Simulation summary

PdTe2 [P-3m1], +1.6% biaxial strain in the (0001) plane by SevenNet-0 (machine-learned potential) → softest optical mode frequency at q = 0 (negative if unstable) 55.34 cm⁻¹